First-principles data

PBEsol ΔSCF on HSE06 geometries gives an O atom (bonded to 2 Si at 1.63 Å with an angle of 135°; 4.0 Å from the defect's centre; 4.5 Å into the amorphous SiO2 from the interface) at interstitial H (charge +1; 6.7 Å into the amorphous SiO2 from the interface) in a stack of monoclinic HfO2(001) film on an amorphous SiO2 substrate (remark: atoms' shifts narrowly missed their lab check; one small model of the interface) a core-level O 1s binding-energy shift (relative to the same atom without the defect) of 0.75 eV, an initial-state part of the O 1s shift (relative to the same atom without the defect) of 0.73 eV and a final-state (screening) part of the O 1s shift (relative to the same atom without the defect) of 0.02 eV. r²SCAN+rVV10 predicts that the etch step (*Si)2(*SiF)SiF + F2(g) → (*Si)2SiF2 + *SiF2 (F2 breaking the Si-Si dimer bond; biaxially strained by +2%) on F/Si(100)-(2×1) with F-Si-Si-F dimers (1.23 nm² cell) has a change in the cell's outward dipole (after the step, with any gaseous product gone, from the surface before the step) of -0.01 e Å. B2GP-PLYP-D3(BJ)//ωB97X-D3(BJ) predicts that the reaction GaH3(PH3)(g) + e⁻ → GaH3⁻(g) + PH3(g) (remark: not checked against measurements) has a thermochemical threshold energy at 0 K of 0.30 eV. r²SCAN + transition-state theory with r²SCAN vibrations predicts that YSi (Cmcm) (stoichiometric crystal) (remark: this method missed its lab check on diffusion in compounds; a lower path may exist) has a Arrhenius activation energy at 300 °C of the net-transport (not tracer) diffusivity of whole formula units (along c) of 4.24 eV, a log10 of the net-transport (not tracer) diffusivity of whole formula units in cm²/s at 100 °C (along c) of -57.5, a log10 of the net-transport (not tracer) diffusivity of whole formula units in cm²/s at 300 °C (along c) of -37.5, a log10 of the net-transport (not tracer) diffusivity of whole formula units in cm²/s at 400 °C (along c) of -32.0, a prefactor of the net-transport (not tracer) diffusivity of whole formula units (along c) of 0.6 cm²/s and an activation volume of the net-transport (not tracer) diffusivity of whole formula units (along c) of 1.18 atomic volumes.